Formula & Space group & System & Functional & Remark & Result \\
\hline
Al$_{2}$Zn$_{3}$S$_{6}$ & R3, No. 146 & at 300 K & DFT-r2SCAN & - & lattice thermal conductivity within one 100 nm grain (a) 4.4 W/(m K); lattice thermal conductivity within one 100 nm grain (b) 4.4 W/(m K); lattice thermal conductivity within one 100 nm grain (c) 3.7 W/(m K) \\
BiPtAlO6 & P-31c & at 300 K & DFT-r2SCAN & - & lattice thermal conductivity 19 W/(m K); isotopically pure lattice thermal conductivity 19 W/(m K); lattice thermal conductivity in 100 nm grains 9.6 W/(m K); lattice thermal diffusivity 7.1 mm²/s; isochoric heat capacity 2.73 MJ/(m³ K); heat capacity weighted anharmonic linewidth percent of frequency 0.86 \\
ReCr$_{2}$O$_{6}$ & P4$_{2}$/mnm, No. 136 & - & r2SCAN+U and HSE06 & - & strongest infrared line 600 cm-1; strongest infrared line's intensity 3973 km/mol; total infrared intensity 11036 km/mol; highest polar longitudinal frequency 791 cm-1 \\
Ti$_{4}$AlN$_{3}$ & P6$_{3}$/mmc, No. 194 & holes & HSE06 + spin-orbit coupling & - & Seebeck coefficient at 600 K (doping 1e+18 per cm³) -15 μV/K; Seebeck coefficient at 600 K (doping 1e+19 per cm³) -15 μV/K; Seebeck coefficient at 600 K (doping 1e+20 per cm³) -13 μV/K; Seebeck coefficient at 600 K (doping 1e+21 per cm³) 1 μV/K \\
zinc-blende CdS & F-43m, No. 216 & - & DFT-r2SCAN & - & mean on site force constant (Cd) 94 N/m; mean on site force constant (S) 124 N/m \\
α-Bi$_{2}$B$_{8}$O$_{15}$ & - & - & DFT-HSE06 & - & electronic permittivity 2.84; refractive index 1.69; birefringence 0.132; reflectance below the gap 0.065; electronic polarisability 27.3 Å³ per formula unit \\
SnSrS$_{3}$ & Pnma, No. 62 & at 600 K & DFT-r2SCAN & - & lattice thermal conductivity 1.2 W/(m K); isotopically pure lattice thermal conductivity 1.2 W/(m K); lattice thermal conductivity in 100 nm grains 1.1 W/(m K); lattice thermal diffusivity 0.70 mm²/s; isochoric heat capacity 1.77 MJ/(m³ K); heat capacity weighted anharmonic linewidth percent of frequency 5.3 \\
IrBr$_{3}$ & C2/m, No. 12 & at 300 K & r2SCAN+rVV10 & - & median free path (heat carriers) 52 nm; median speed (heat carriers) 1.8 km/s; median lifetime (heat carriers) 27 ps \\
VZnSrF$_{6}$ & P312, No. 149 & - & r2SCAN+U & without LO-TO splitting & top optical phonon 443 cm-1 \\
HfPtSr$_{2}$O$_{6}$ & C2/m, No. 12 & negative charge carriers (e⁻) & HSE06 + spin-orbit coupling & - & Seebeck coefficient at 300 K (doping 1e+18 per cm³) -581 μV/K; Seebeck coefficient at 300 K (doping 1e+19 per cm³) -386 μV/K; Seebeck coefficient at 300 K (doping 1e+20 per cm³) -205 μV/K; Seebeck coefficient at 300 K (doping 1e+21 per cm³) -61 μV/K \\
Mg$_{3}$CaO$_{4}$ & Cmmm, No. 65 & negative charge carriers (e⁻) & r2SCAN + spin-orbit coupling & - & Seebeck coefficient at 900 K (doping 1e+18 per cm³) -508 μV/K; Seebeck coefficient at 900 K (doping 1e+19 per cm³) -312 μV/K; Seebeck coefficient at 900 K (doping 1e+20 per cm³) -136 μV/K \\
VTaBaO$_{6}$ & P3, No. 143 & - & DFT-r2SCAN & - & elastic constant (C11) 201 GPa; elastic constant (C12) 98.5 GPa; elastic constant (C13) 50.3 GPa; elastic constant (C33) 99.2 GPa; elastic constant (C44) 32.7 GPa; elastic constant (C14) -4.8 GPa \\